| Compound | Space group | System | Functional | Result |
|---|---|---|---|---|
| Nb2Mn3Rh | P63/mmc | neutral Mn vacancy, 36-atom cell | HSE06 | density of states within about 0.4 eV of the Fermi level 0.689 states/eV per atom |
| Fe2Rh8Zn2Sn3Pb | I4/mmm | - | r²SCAN | net magnetic moment 0.53 μB/atom |